Simulation summary

## NaLaLiInCl6 (R3)
PET-OMAD-S (machine-learned potential) results
remark: doubtful: the cell and its end members may not have kept one structure
NaLaIn₂Cl₆–NaLaLi₂Cl₆ mixing energy (R3 endmembers as reference): 19.72 meV atom⁻¹